Simulation summary

wurtzite aluminum nitride [P6₃mc], Al-site Mn, charge 0, spin 2, about C3v symmetry, nucleus: Mn with 4 N at 1.91 to 1.99 Å, part of the defect and with the most spin
functional: HSE
atomic spin population (Voronoi partitioning): 3.779 electrons
s contribution to the site's PAW-sphere spin magnetisation: 0.023 electrons
p-projected spin magnetization within the atom's PAW sphere: 0.052 electrons
d-orbital spin population in the atom's PAW sphere: 3.617 electrons

monoclinic hafnia, Cu interstitial neighboring Hf-site Al, charge -1, spin 1/2, about C1 symmetry, nucleus: Hf with 7 O at 2.04 to 2.27 Å, 4.53 Å from the atom with the most spin
functional: HSE
remark: this charge is never the stable one
atomic spin population (Voronoi partitioning): 0.015 electrons
s contribution to the site's PAW-sphere spin magnetisation: 0.001 electrons
p-projected spin magnetization within the atom's PAW sphere: 0.001 electrons
d-orbital spin population in the atom's PAW sphere: 0.014 electrons

the gas-phase reaction CuI2 → CuI + I
functional: a collision-limit estimate on CCSD(T)//PBE0-D3(BJ)
remark: not checked against measurements; spin-orbit coupling is treated only roughly; a large T1 diagnostic; the program warned about an electronic state
upper limit of log10 k∞ (k∞ in s⁻¹) at 200 °C: 0.0
upper limit of log10 k∞ (k∞ in s⁻¹) at 300 °C: 2.8

Ni₃Al (trinickel aluminide) [Pm3̄m], chemical (antisite) disorder, long-range order parameter S = 0.74 (S = 1 fully ordered, S = 0 fully random), ferromagnetic starting moments
functional: GGA-PBEsol
remark: any ferromagnetism of this host is weak, and may not be real
mean absolute local magnetic moment: 0.13 μB
largest absolute magnetic moment on any atom: 0.55 μB

Si₄O₅N₂ (amorphous), reaction Si-N + HBr → Si-Br + H-N of one molecule with one Si-N bond, one bond selected for low ETS, r = 1.62 Å, CN(attacked Si) = 4 N, CN(leaving N) = 2 Si, θ(Si–N–Si) = 142°
functional: r²SCAN+rVV10
remark: not checked against measurements; a learned potential made the glass
relative energy ΔE of the reactant complex (free gas + empty glass = 0): -0.43 eV

amorphous Al2O3 with 7.2 OH per nm², reaction O-H* + InMe3 → O-InMe2* + CH4 (first ligand exchange), 1.11 nm² cell
functional: transition-state theory on ωB97M-V//r²SCAN+rVV10
remark: r2SCAN+rVV10 missed its lab check on barriers; one patch of a glass that a learned potential made
log10(rate/s⁻¹) per free site from the gas at 1 Torr, 400 °C: 3.9
log10(k/s⁻¹) from the adsorbed state at 100 °C: 4.7
log10(k/s⁻¹) from the adsorbed state at 200 °C: 6.5
log10(k/s⁻¹) from the adsorbed state at 300 °C: 7.6
log10(k/s⁻¹) from the adsorbed state at 400 °C: 8.4

SiH₃Cl adsorbed on Si-terminated NbSi₂(101̄2) with 13.7 × 10¹⁴ atoms/cm² of predeposited Si, surface cell area 1.53 nm²
functional: RPBE//rev-vdW-DF2
remark: the same calculation in rev-vdW-DF2 missed its lab check on clean surfaces; an adsorbed state may be short-lived; the layer has a lower arrangement that the search missed; it binds differently on the clean surface
E_ads − E_ads(clean surface), positive if weaker: 0.41 eV

first intermediate of Si-O bond rupture by H2O in SiF₃-OSiH₃ (cluster representation of SiO₂) in aqueous solution, no further explicit waters, etchant at 1 mol/L, associative path; at this point: adduct
functional: B3LYP-D4/C-PCM
internuclear distance of the scissile Si–O bond to the leaving group: 1.618 angstrom

amorphous In-Ga-Zn oxide (In:Ga:Zn = 1:3:2), Zn atom (bonded to 4 O; 2.48 Å from the defect) at interstitial H (charge +1; as a hydroxyl; nearest metals Zn at 2.5 Å, Zn at 2.5 Å, In at 2.6 Å, In at 2.7 Å and In at 2.8 Å)
functional: r²SCAN
remark: such values missed their lab check; a learned potential made the glass
zinc-67 quadrupolar coupling C_Q: 20.6 MHz
ηQ: 0.50

hydroxylated anatase TiO2(001), with 4.7 terminal OH per nm², reaction O-H* + TiBr4 → O-TiBr3* + HBr (first ligand exchange), 1.28 nm² cell
functional: r²SCAN+rVV10
remark: not checked against measurements
reaction energy ΔE, separated reactants → separated products: -0.03 eV
energy change from the separated reactants to the separated products, at the energetically preferred site found: -0.45 eV
reaction energy to the adsorbed product state, referenced to the separated reactants, before desorption: -0.24 eV
desorption energy of the gas-phase product: 0.22 eV

gaseous BCl2(NC4H8)⁻, doublet, anion of: dichloro(pyrrolidino)borane
functional: ωB97X-D3(BJ)
remark: the ion is at best metastable
q_Hirshfeld(B): -0.10 e
Hirshfeld net atomic charge on each chlorine: -0.28 e
Hirshfeld charge on the pyrrolidino ligand: -0.34 e
net Hirshfeld spin population at the B site: 0.61
spin population (Hirshfeld) of each chlorine atom: 0.10
Hirshfeld spin population on the pyrrolidino ligand: 0.19

interstitial H near the interface of HfO2 on Ge(001), 5.3 Å into the Ge from interface 2, the lower (001) face of Ge against HfO2, bonded to 2 Ge at charge +1, bonded to 1 Ge at charge -1
functional: HSE
remark: one site in one model; shallow levels aren't counted; its depth differs with its charge
stable charge state at the Ge VBM: 1 e
equilibrium defect charge for the Fermi level at EC of Ge: -1 e

elementary step AlH₂I* → AlH₂* + I* on the Al/Cu-terminated θ-CuAl₂(101) surface
functional: rev-vdW-DF2
remark: this method missed its lab check; the saddle has no imaginary mode on a rigid slab
Ea from the adsorbed reactant: 0.04 eV
apparent activation barrier, referenced to the gas-phase reactant: -1.57 eV

reaction WOF4(g) + H2(g) + 4/3 NH3(g) → W(s) + 2/3 N2(g) + H2O(g) + 4 HF(g)
functional: ωB97M(2) with measured sublimation enthalpies
remark: the same calculation in ωB97M-V missed its lab check
ΔrH(298 K): 2.55 eV

free-standing Hf₀.₅Zr₀.₅O₂ slab (parent phase: tetragonal P42/nmc, orientation: (110), cation layers: 6), alternating Hf/Zr planes, NH replacing O at a coverage of 1 per 26 Å² per side, indexed to a 3.6 × 3.6 × 5.2 Å cell
functional: r²SCAN+rVV10
remark: not checked against measurements; the bare film is only metastable; it may have no barrier to the lower form; sensitive to the arrangement of H; only metastable
ΔIP vs. bare film (bulk VBM reference, mean of both surfaces): -1.15 eV

aqueous-phase oxidation of Si(OH)F-Si at its Si-Si bond (edge site, H-passivated Si10 cluster, (100) model) by H₂O₂ with F⁻, 3 extra waters included explicitly, relative to the preassociated etchant at 1 M, multistep oxidation path
functional: LC-ωPBE-D3(BJ)/SMD//B3LYP-D4
remark: this method missed its lab check; the change with temperature is unreliable
common logarithm of the transition-state theory (TST) rate per bond per second with 1 molar pre-associated etchant at 80 °C: 2.0